DFT results

formula, system, method, remark, result
α-cristobalite SiO2(101) surface with 4.9 single silanol groups/nm², "reaction O-Si(OEt)3* + H → O-Si(OEt)2(OCHMe)* + H2 (hydrogen abstraction by a radical; following O-H* + Si(OEt)4 → O-Si(OEt)3* + EtOH; the grafted Si is bonded to one O of the surface), 1.63 nm² cell", transition-state theory on HSE06-D3(BJ)//r2SCAN+rVV10 with a ωB97M-V cluster correction, not checked against measurements, log10 of the pseudo-first-order rate constant (s⁻¹) for reaction of a free site with the gas at 1 Torr and 100 °C 1.9; log10 of the pseudo-first-order rate constant (s⁻¹) for reaction of a free site with the gas at 1 Torr and 200 °C 2.7; log10 of the pseudo-first-order rate constant (s⁻¹) for reaction of a free site with the gas at 1 Torr and 300 °C 3.3; log10 of the pseudo-first-order rate constant (s⁻¹) for reaction of a free site with the gas at 1 Torr and 400 °C 3.7
dimerized Si0.5Ge0.5(100)-(2×1) with all dimer atoms singly capped by hydrogen, "etch step (*Ge)2(*SiH)GeH + NF2(g) → (*Ge)2(*SiH)Ge• + NHF2(g) (NF2• taking H), 1.22 nm² cell", transition-state theory on HSE06-D3(BJ)//r2SCAN+rVV10 with a ωB97M-V cluster correction, r2SCAN+rVV10 missed its lab check on barriers; one random arrangement of the alloy; semilocal DFT tends to lower or remove radicals' barriers, "log₁₀[r(1 Torr, 25 °C)/s⁻¹] for reaction from the gas phase (r per free site) -4.7; log₁₀[r(1 Torr, 250 °C)/s⁻¹] for reaction from the gas phase (r per free site) -1.6; log₁₀[r(1 Torr, 600 °C)/s⁻¹] for reaction from the gas phase (r per free site) 0.3; log₁₀[k(25 °C)/s⁻¹] for reaction from the adsorbed complex 4.1"
"4H-SiC(0001), with one OH on each top Si atom", "etch step (*C)3Si(OH) + HF(g) → (*C)2SiF(OH) + *CH (HF breaking the Si-C back bond), 0.98 nm² cell", transition-state theory on r2SCAN+rVV10, this method missed its lab check on barriers; on the hexagonally stacked one of this polytype's two terraces, "log₁₀[r(1 Torr, 25 °C)/s⁻¹] for reaction from the gas phase (r per free site) -46.1; log₁₀[r(1 Torr, 250 °C)/s⁻¹] for reaction from the gas phase (r per free site) -25.4; log₁₀[r(1 Torr, 600 °C)/s⁻¹] for reaction from the gas phase (r per free site) -14.3; log₁₀[k(25 °C)/s⁻¹] for reaction from the adsorbed complex -44.3; log₁₀[k(250 °C)/s⁻¹] for reaction from the adsorbed complex -19.9; log₁₀[k(600 °C)/s⁻¹] for reaction from the adsorbed complex -7.0"
"Si(100)(2×1)-F, one F atop each dimer atom", "etch step (*Ge)2(*GeF)SiF + HF(g) → (*Ge)2SiF2 + *GeHF (HF breaking the Si-Ge dimer bond; Ge in place of three of the site's Si neighbours), 1.18 nm² cell", transition-state theory on rev-vdW-DF2//r2SCAN+rVV10, r2SCAN+rVV10 missed its lab check on barriers, "log10 of the rate of passing over the activation barrier in s⁻¹ per available site, gas reactant at 1 Torr, 25 °C -11.5; log10 of the rate of passing over the activation barrier in s⁻¹ per available site, gas reactant at 1 Torr, 250 °C -5.3; log10 of the rate of passing over the activation barrier in s⁻¹ per available site, gas reactant at 1 Torr, 600 °C -1.8; log10 of the rate coefficient in s⁻¹ for crossing the activation barrier from the adsorbed state, 25 °C -7.1; log10 of the rate coefficient in s⁻¹ for crossing the activation barrier from the adsorbed state, 250 °C 1.5; log10 of the rate coefficient in s⁻¹ for crossing the activation barrier from the adsorbed state, 600 °C 6.1"